DFT results

Within r²SCAN, intermetallic ZrTi3 in Pmmn is found to have a zz component of the Zr electric-field-gradient tensor in its principal axis system of 4.68 ×10²¹ V/m², a zirconium electric field gradient (EFG) asymmetry parameter of 0.07, a modulus of the zirconium nuclear quadrupole coupling e²Qq/h of 19.9 MHz and a highest nuclear quadrupole resonance frequency of zirconium of 5.97 MHz.
Within r²SCAN+rVV10, gold tin telluride (AuSnTe) in P213 is found to have a zz component of the Sn electric-field-gradient tensor in its principal axis system of 9.12 ×10²¹ V/m², a tin electric field gradient (EFG) asymmetry parameter of 0.00, a zz component of the Te electric-field-gradient tensor in its principal axis system of -10.3 ×10²¹ V/m² and a tellurium electric field gradient (EFG) asymmetry parameter of 0.00.
NaIn(IO3)4 in P21/c was studied in r²SCAN+rVV10, where its zz component of the Na electric-field-gradient tensor in its principal axis system equals -1.34 ×10²¹ V/m², its sodium electric field gradient (EFG) asymmetry parameter equals 0.84, its modulus of the sodium nuclear quadrupole coupling e²Qq/h equals 3.36 MHz, its highest nuclear quadrupole resonance frequency of sodium equals 1.87 MHz, its zz component of the In electric-field-gradient tensor in its principal axis system equals -4.58 ×10²¹ V/m² and its indium electric field gradient (EFG) asymmetry parameter equals 0.73.
Within r²SCAN, intermetallic NbRuPd in Cmcm is found to have a zz component of the Nb electric-field-gradient tensor in its principal axis system of 1.28 ×10²¹ V/m², a niobium electric field gradient (EFG) asymmetry parameter of 0.39, a modulus of the niobium nuclear quadrupole coupling e²Qq/h of 9.91 MHz, a highest nuclear quadrupole resonance frequency of niobium of 1.63 MHz, a zz component of the Ru electric-field-gradient tensor in its principal axis system of -5.55 ×10²¹ V/m² and a ruthenium electric field gradient (EFG) asymmetry parameter of 0.53.
silver cadmium aluminum oxide (AgCd2AlO4) in I-42m was studied in r²SCAN, where its zz component of the Ag electric-field-gradient tensor in its principal axis system equals 10.3 ×10²¹ V/m², its silver electric field gradient (EFG) asymmetry parameter equals 0.00, its zz component of the Cd electric-field-gradient tensor in its principal axis system equals 3.17 ×10²¹ V/m², its cadmium electric field gradient (EFG) asymmetry parameter equals 0.00, its zz component of the Al electric-field-gradient tensor in its principal axis system equals 0.088 ×10²¹ V/m² and its aluminum electric field gradient (EFG) asymmetry parameter equals 0.00.
Within r²SCAN, BaIn2Al2 in P4/nmm is found to have a zz component of the Ba electric-field-gradient tensor in its principal axis system of 3.35 ×10²¹ V/m², a barium electric field gradient (EFG) asymmetry parameter of 0.00, a modulus of the barium nuclear quadrupole coupling e²Qq/h of 19.1 MHz and a highest nuclear quadrupole resonance frequency of barium of 9.57 MHz.
Within r²SCAN, niobium iridium indium antimonide (Nb2Ir2InSb) in I-42d is found to have a zz component of the Nb electric-field-gradient tensor in its principal axis system of 2.68 ×10²¹ V/m², a niobium electric field gradient (EFG) asymmetry parameter of 0.93, a modulus of the niobium nuclear quadrupole coupling e²Qq/h of 20.7 MHz, a highest nuclear quadrupole resonance frequency of niobium of 3.20 MHz, a zz component of the In electric-field-gradient tensor in its principal axis system of -0.67 ×10²¹ V/m² and an indium electric field gradient (EFG) asymmetry parameter of 0.00.
Ba5Nb3O3F20 in P63/m was studied in r²SCAN, where its zz component of the Nb electric-field-gradient tensor in its principal axis system equals -11.1 ×10²¹ V/m², its niobium electric field gradient (EFG) asymmetry parameter equals 0.68, its modulus of the niobium nuclear quadrupole coupling e²Qq/h equals 86.1 MHz, its highest nuclear quadrupole resonance frequency of niobium equals 13.8 MHz, its zz component of the O electric-field-gradient tensor in its principal axis system equals -3.90 ×10²¹ V/m² and its oxygen electric field gradient (EFG) asymmetry parameter equals 0.18.